Calculated properties

LAK on r2SCAN geometries gives H-substituted anatase TiO2 (I41/amd) ([H] = 4.6×10²⁰ cm⁻³, 0.781% of O sites) (periodic dopants in the neutral charge state, lattice vectors of the r2SCAN-relaxed undoped host, spin-orbit effects omitted) (remark: not checked against measurements) a free electrons per dopant of 1. r2SCAN gives cleavage fracture on a (111) plane decorated with Sn_Ir substitutional defects in Ir (Fm-3m) (Sn areal density 3.91 nm⁻², i.e. 1 per 4 in-plane primitive cells, uncharged cell, interlayer spacing 2.22 Å at the cut) a cleavage stress σ at an opening of 0.25 Å (unrelaxed) of 31.3 GPa, a cleavage stress σ at an opening of 0.45 Å (unrelaxed) of 35.7 GPa, a cleavage stress σ at an opening of 0.65 Å (unrelaxed) of 32.4 GPa, a cleavage stress σ at an opening of 0.9 Å (unrelaxed) of 25.3 GPa, a cleavage stress σ at an opening of 1.4 Å (unrelaxed) of 12.9 GPa and a cleavage stress σ at an opening of 2.2 Å (unrelaxed) of 3.70 GPa. r2SCAN+rVV10 predicts that the band of the O-H stretch of weakly hydrogen-bonded OH bonded to Ga (one mode per cell) at the reacting site before the step O-H* + SiH3(NiPr2) → O-SiH3* + HNiPr2 on amorphous InGaZnO4 with 6.9 OH per nm² (1.2 nm² cell) (remark: such values missed their lab check in r2SCAN+rVV10; one small patch, and a learned potential made the glass) has a ν̃_harm of 3688 cm⁻¹ and a harmonic band position after H → D exchange of 2685 cm⁻¹. r2SCAN on r2SCAN+rVV10 geometries predicts that a C atom (in C4H12N2Zr; bonded to 3 H and N; one of 4 alike) of the adsorbed product of the step O-H* + O-Zr(NMe2)3* → (O)2Zr(NMe2)2* + HNMe2 (earlier: Zr(NMe2)4 binds at O-H and loses NMe2 as HNMe2) on hydroxylated monoclinic HfO2(-111) surface (2.3 terminal OH/nm², 2.3 bridging OH/nm²) (surface concentration Γ = 0.76 nm⁻²) (remark: the product may have lower forms) has a ground-state Bader charge of C of 0.42 e, a Bader charge on C in the core-hole state, including the charge of the hole of -0.74 e, a Bader electron gain ΔN of the adsorbate in response to core ionization (overestimates the transferred charge) of 0.16 and a peak-to-peak variation of the initial-state carbon 1s shift among like atoms of 0.42 eV. rev-vdW-DF2 gives RhCl(CO)2 adsorbed on Rh(211) with an Cl precoverage of 5.6 nm⁻² (cell cross-section 1.07 nm^2) (remark: the layer rearranges into a higher form than its reference, and a lower one may exist) a Bader net charge Q_ads of -0.31 e, a ΔΦ_ads of 0.20 eV and a highest harmonic wavenumber of the adsorbate of 2002 cm⁻¹. r2SCAN+rVV10 predicts that the reaction NH2(surface) + HCl(g) → Cl(surface) + NH3(g) on GaN(10-10) whose top Ga and N atoms carry one NH2 and one H respectively, after Cl has displaced 2.0 NH2 per nm² (0.99 nm^2 surface supercell) (remark: not checked against measurements) has a mean ΔE_rxn from zero up to this coverage of -1.15 eV and an interval-averaged reaction energy (coverage from 1.0/nm² to the current coverage) of -1.15 eV. PBEsol on rescaled r2SCAN geometries predicts that the Ag-B pair (Ag on Cu's site and interstitial B) in Cu (Fm-3m) (108-site supercell, 2.93 Å apart, sharing 3 host neighbours, B beside 6 Cu) (remark: not checked against measurements; the lone B has another site of nearly the same energy) has an E_bind (> 0 attractive, < 0 repulsive) of 0.100 eV. r2SCAN+rVV10 gives Cu_6 cluster on the clean InP(110) surface (remark: this method missed its lab check; reactions weren't searched for, so a lower one may exist) a relative energy of the surface-bond-cleaving geometry versus the lowest-lying intact geometry of -2.33 eV. HSE06 ΔSCF on r2SCAN+rVV10 geometries predicts that a surface Zn atom (bonded to 5 O; 1.2 Å below the adsorbate-free surface's top heavy atom; one of 2 alike) beside the adsorbed product of the step O-H* + O-InMe2* → (O)2InMe* + CH4 (earlier: InMe3 binds at O-H and loses Me as CH4) on hydroxylated wz-ZnO(0001) (5.6 μ-OH nm⁻²) (surface concentration Γ = 0.92 nm⁻²) (remark: its lab check passed, but had no case like this; the slab has an unscreened polarization field; the slab's own field lowers the top's lines by roughly 0.2 eV against the substrate's; the product may have lower forms) has a Zn 2p3/2 core-level shift with respect to the substrate line of -0.10 eV. RPBE//r2SCAN+rVV10 gives the etch step (*Si)(*SiH)2SiH + Br2(g) → (*SiH)2SiHBr + *SiBr (Br2 breaking the Si-Si back bond) on Si(110) surface with each topmost Si atom bonded to one H atom (supercell cross-section 1.25 nm²) (remark: not checked against measurements) a ΔE_rxn from isolated reactants to product of -0.65 eV. CCSD(T)//ωB97X-D3(BJ) predicts that the gas-phase dissociative ionization e⁻ + SiMe3(OiPr) → SiMe2(OiPr) + CH3⁺ + 2 e⁻ (remark: not checked against measurements) has a thermodynamic threshold (T = 0 K) of 13.79 eV. r2SCAN predicts that a Zn atom (bonded to 4 O; 3.00 Å from the defect) at an O vacancy with one H 2.3 Å away (charge -1; as H on metal; the missing O was bonded to 3 In and 1 Ga; the metals nearest to the vacant site are Ga at 1.8 Å, In at 2.1 Å, In at 2.3 Å, In at 2.7 Å and Zn at 3.0 Å) in amorphous InGaZnO_x (In/Ga/Zn molar ratio 3/1/2) (remark: such values missed their lab check; a learned potential made the glass; the structure isn't a minimum in HSE06; it may ionize in a larger cell; metals trap two of the electrons, and in HSE06 such forms are almost never as stable as charge +1) has a ⁶⁷Zn quadrupolar coupling constant C_Q of 27.5 MHz and an asymmetry η_Q of the quadrupole coupling tensor of 0.55. r2SCAN predicts that P trapped at a vacancy of Al in Ru2Al3 (I4/mmm) (the lowest of the inequivalent Al sites, P next to 5 Ru and 5 Al, including the vacancy's formation, P taken from P2 gas, removed Al referred to the pure element) (remark: not checked against measurements) has a solution energy E_sol excluding zero-point energy of -1.05 eV and a heat of solution with zero-point correction of -1.02 eV. r2SCAN+rVV10 gives a free-standing (001) slab of polar orthorhombic (Pca21) ZrO2 with 6 cation layers (polar axis c, 1×2 cell, with 2 × (OH⁻ added on the positive face and H⁺ added on the negative face), doped with 1 N for O and 1 F for O per 53 Å² cell, dopants in the outermost cation layer at the polarization's negative face) (remark: this method missed its lab check) a seg. energy w.r.t. film centre (negative = favourable) of -1.534 eV per N. TASK on r2SCAN geometries predicts that Zn2SnO4 (P4122), with 12.5% of Zn replaced by Al (3.1 × 10^21 cm^-3) (periodically repeated neutral dopants, site with 6 O neighbors, r2SCAN lattice constants of the pristine host, no SOC) (remark: the same calculation in HSE06 missed its lab check) has an electron optical effective mass of 0.651 mₑ and an unscreened plasma energy ħω_p of 2.56 eV. HSE06 ΔSCF on r2SCAN+rVV10 geometries gives an O atom (bonded to 2 H, and to Ge of the surface) of intact adsorbed H2O on bare Ge(100) slab with p(2×2) dimer buckling (surface concentration Γ = 0.78 nm⁻²) a BE(O 1s) relative to E_vac of the surface prior to adsorption (single-line experimental calibration) of 539.06 eV. r2SCAN on HSE06 geometries predicts that the Hf–O complex (Hf_{Si}–O_{i}) in β-Si3N4 (charge -1, spin 1/2, about C1 symmetry, nucleus: Si with 4 N at 1.76 to 1.85 Å and 1 O at 1.79 Å, 1.79 Å from the atom with the most spin) (remark: this charge is never the stable one; the isotropic part lacks core polarization) has a ²⁹Si Fermi contact term of 24.7 MHz and a silicon-29 dipolar hyperfine coupling constant (A∥ − A_iso)/2 of -1.09 MHz. HSE06 gives the Hf–H complex (Hf_{Al}–H_{i}) in AlN (most stable geometry for each charge state) (remark: a charge isn't stable at this strain; not checked against measurements) a change in defect formation energy at +2% biaxial strain in the (001) plane for charge state -1, with the Fermi level at the VBM of -646 meV. DD-r2SCAN gives the La–Na complex (LaCa–NaCa) in CaF2 (Fm-3m) (most stable geometry for each charge state) (remark: not checked against measurements) a (+/0) thermodynamic transition level above the valence band edge of 2.82 eV, a dε(+1/0)/dP, referenced to the VBM of -8 meV/GPa and a ∂(E_CBM − ε(+1/0))/∂P of 79 meV/GPa. r2SCAN predicts that Ti migration by the interstitial mechanism in α-quartz GeO2 (P3121) (path: the lowest for long-range travel, charge +2) (remark: a doubtful electronic state; not checked against measurements) has a diffusion barrier at -1.5% volume change under isotropic (hydrostatic) strain of 2.249 eV, a diffusion barrier at +1.5% volume change under isotropic (hydrostatic) strain of 2.350 eV, an E_m at +2% biaxial (001) in-plane strain of 2.455 eV, a diffusion barrier for the most favourable orientation under uniaxial [100] loading, strain -1% of 2.280 eV and a diffusion barrier for the most favourable orientation under uniaxial [100] loading, strain +1% of 2.332 eV. LAK on r2SCAN geometries predicts that an O atom (bonded to 3 In and 1 Zn; 2.81 Å from the defect) at interstitial H (charge -1; as H on metal; nearest metals Zn at 1.8 Å, In at 1.9 Å, In at 2.9 Å, In at 3.3 Å and In at 3.4 Å) in amorphous InGaZnO_x (In/Ga/Zn molar ratio 10/1/1) (remark: such values missed their lab check; a learned potential made the glass; the structure isn't a minimum in HSE06; usually not the lowest form at this charge) has a C_Q(¹⁷O) of 1.82 MHz. r2SCAN ΔSCF on r2SCAN+rVV10 geometries predicts that a C atom (in C9H15Pt; bonded to 3 H and Pt; 5.8 Å above the adsorbate-free surface's top heavy atom; one of 2 alike) of the adsorbed product of the step Pt(MeCp)Me3 → C9H15Pt* + H* (Pt(MeCp)Me3 dissociates at a C-H bond of the ring's methyl) on bare Pt(111) surface (surface concentration Γ = 0.94 nm⁻²) (remark: not checked against measurements; the program warned about the relaxation's electronic state; the product may have lower forms; a charge-transfer final state, so the main line may lie higher) has a C 1s BE shift (adsorbate-free surface WF added, ref. C bonded to 3 H and Pt in MeCpPtMe3 gas) of 0.41 eV and a final-state (screening) part of the C 1s shift (relative to C bonded to 3 H and Pt in gaseous Pt(MeCp)Me3, after adding the adsorbate-free surface's work function) of -2.20 eV. ωB97M-V/C-PCM//B3LYP-D4 gives the aqueous reaction of OH⁻ and N(CH3)4⁺ with Si(NH2)(OH)2-NH2 (a model cluster for Si3N4) that breaks the Si–N bond (3 more waters included explicitly, 1 mol dm⁻³ etchant with its components already associated, proceeds associatively) (remark: this method missed its lab check) a Gibbs free energy change from the separated reactants to the product complex at 25 °C of -57.8 kJ/mol. r2SCAN with semicore states predicts that an O atom (bonded to 2 In and 1 Zn at 1.98 to 2.10 Å) in amorphous In-Ga-Zn oxide (In:Ga:Zn = 1:2:1) (defect-free, quenched sample 5) (remark: such values missed their lab check; a learned potential made the glass) has a C_Q(¹⁷O) of 5.65 MHz.